Calculated properties

* tetragonal NaLiCuPS4 in #82: TASK theoretical band gap 2.8 eV
* orthorhombic Sc2AlN3 in #71, at 4 GPa: PBEsol theoretical band gap 0.4 eV
* monoclinic Cd2Hg3STe4 in #8: HISS+SOC theoretical band gap 0.5 eV
* AgGa2AsTe2 in I-4m2: HSE06 theoretical band gap 0.6 eV
* tetragonal Rb2CdF4 in #139: HSE06 theoretical band gap 5.9 eV
* trigonal AgTlS in #156, on the lattice of KTlS: mBJ theoretical band gap 1.0 eV
* 3R-NbS2 in #160: TM theoretical band gap 0.0 eV; vs observed: NbS2 (phase not stated): band gap 0 eV (a metal, no gap)
* Mg3Y6Cu2Ni in Cmmm, +1% biaxial strain in the (010) plane, other dimensions held: HSE06 theoretical band gap 0.0 eV
* tetragonal Ag2ZnSnTe4 in #82, +2.25% biaxial strain in the (001) plane, other dimensions held: LDA theoretical band gap 0.0 eV
* wurtsalt ZnZrN2: SCAN theoretical band gap 2.5 eV
* rhombohedral Ge5SSe3Te in #160: HSE06 theoretical band gap 0.5 eV
* 1T-HfSe2 in #164, at 3 GPa: LDA theoretical band gap 0.0 eV; vs observed: HfSe2 (CdI2 type, P-3m1) at ambient pressure: band gap 1.13 eV (indirect, optical absorption)
* hexagonal In2GaAlO6 in #187, at 5 GPa: PBEsol+D3(BJ) theoretical band gap 1.9 eV
* trigonal RbK2Br3 in #164: GW (G0W0@HSE06) theoretical band gap 7.4 eV
* tetragonal VTaNbC3 in #99: r²SCAN theoretical band gap 0.0 eV
* rhombohedral InGa5BAs7 in #160: r2SCAN+rVV10 theoretical band gap 0.0 eV